* Rb₂NaMnCl₆ (space group I4/m, tetragonal), element: Mn: PBEsol+U+V (U and V by linear response) PBEsol+U+V max. site moment 3.98 μ_B
* AlCrO₃ (space group R32, rhombohedral), element: Cr: PBEsol+U+V (U and V by linear response) PBEsol+U+V max. site moment 2.46 μ_B